Computed values

- BaCaPBr (space group #166): PET-OMat-S (machine-learned potential) (remark: doubtful: it relaxed to a cell whose proportions differ from the given one's by over 8%) shear modulus (Hill average) 6.90 GPa, Young's modulus (Hill average) 17.45 GPa, elastic constant C11 39.12 GPa, elastic constant C12 17.51 GPa, elastic constant C13 4.19 GPa, elastic constant C33 10.26 GPa